With r2SCAN, we obtain for MgTcF6 (R-3) (at 5 GPa) a (V − V0)/V0 of -12.47 %. With LDA, we obtain for Be5Fe (F-43m, cubic) (under uniaxial strain of -1.5% in the [001] direction) a mean density of states in a window of roughly ±0.2 eV centred on EF of 0.554 states/eV per atom, a DOS spin polarization near EF of -34.46 %, a maximum local spin moment of 0.980 Bohr magnetons, a magnetocrystalline anisotropy per atom (positive favours an easy axis over an easy plane) of -0.002 meV per atom, a MCA energy density (+ easy axis, − easy plane) of -0.048 MJ/m³ and an orbital magnetic moment μL of the most magnetic species of 0.094 Bohr magnetons. Calculations on ZrMo2S8 (P-3m1, trigonal) with r2SCAN+D3(BJ) yield a density of 3.237 g/cm³, a mean NN distance of 2.199 Å, a unit-cell parameter a of 7.217 Å, a unit-cell parameter c of 6.136 Å and an average distance from the S site to its first coordination shell of 2.182 Å. With r2SCAN+D3(BJ), we obtain for Al6Se5S (P3m1) (-3% biaxial strain in the (0001) plane) a directionally averaged hole effective mass (harmonic mean) of 0.592 m₀, an elastic strain energy of 18.70 meV per atom and an average in-plane stress (tensile positive) of -4.277 GPa. With r2SCAN, we obtain for LuZnSn (P6_3/mmc, hexagonal) a heat of formation of -0.48 eV atom⁻¹. Calculations on 1T-SiTe2 (P-3m1) (-2.4% uniaxial strain along [1-100]) with r2SCAN+D4 yield a calculated Eg of 0.00 eV. Calculations on Rh2CoPtAl4 (R-3m, rhombohedral) (under biaxial strain of -1% in the (0001) plane) with HSE06 yield a total magnetic moment per atom of 0.23 μB/atom. With HSE06, we obtain for Mg2BeCd3Te6 (P3m1, trigonal) (under biaxial strain of -1% in the (0001) plane) an electron band mass of 0.15 m₀. Calculations on ZrMo2O8 (P-3m1) (+2% uniaxial strain along [11-20]) with r2SCAN+rVV10 (remark: doubtful: the cells may differ in a second way, such as a distortion that only some of them made, so their differences needn't come from the stated change) yield an electron band mass of 1.01 m₀. Calculations on PbSrPBr (R3m, rhombohedral) with SCAN yield a 50th-percentile optical transition energy of 4.423 eV. With r2SCAN, we obtain for Cr3Zn3O8 (R-3m) (spins up-up-down) a total magnetic moment per atom of 0.18 μB/atom. With r2SCAN, we obtain for Ga3AlNAs3 (R3m) an atomic volume of 19.9 Å³ per atom. With r2SCAN+D3(BJ), we obtain for C7H6N4Se (P-1) (remark: doubtful) an electron band mass of 4.28 m₀. With LDA, we obtain for Sr2HgSn (P4/mmm, tetragonal) (P4/mmm atomic arrangement with 67% mixed pairs) (remark: doubtful: it includes the strain energy of another functional's geometry) an energy relative to the Fm-3m ordering of 61.28 meV per atom. Calculations on LaZr2Pd2 (I4/mmm, tetragonal) with r2SCAN yield a mean density of states in a window of roughly ±0.2 eV centred on EF of 0.735 states/eV per atom. With PBEsol, we obtain for FeCoIn (P63/mmc) a heat of formation of 0.22 eV atom⁻¹. Calculations on PtPdZnGa (P4mm) (on the lattice of PtPdAgGa) with PET-OMAD-S (machine-learned potential) yield a K0 of 122 GPa. With SevenNet-l3i5 (machine-learned potential), we obtain for NaBaVF6 (P312) a K0 of 45 GPa. With PBEsol, we obtain for Y3TaO7 (Cmcm, orthorhombic) ((010) biaxial strain, ε∥ = -3%, ε⊥ = 0) a calculated Eg of 3.29 eV. Calculations on K2MnSe2 (Ibam, orthorhombic) with r2SCAN+rVV10 (remark: not the ground state) yield a total magnetic moment per atom of 1.00 μB/atom. With r2SCAN+rVV10, we obtain for Mg4GaSn5 (P4/mmm, tetragonal) a heat of formation of -0.04 eV atom⁻¹. With LDA, we obtain for Sr4Zn (I4/mmm, tetragonal) ((100) biaxial strain, ε∥ = +2.4%, ε⊥ = 0) a mean density of states in a window of roughly ±0.2 eV centred on EF of 0.766 states/eV per atom, an elastic strain energy of 8.370 meV per atom and an average in-plane stress (tensile positive) of 1.477 GPa. Calculations on CeIn2 (Cmmm, orthorhombic) with PBEsol yield a total magnetic moment per atom of 0.00 μB/atom. Calculations on Ni3CuAl4 (Pmmm, orthorhombic) with r2SCAN yield a mean density of states in a window of roughly ±0.2 eV centred on EF of 0.323 states/eV per atom.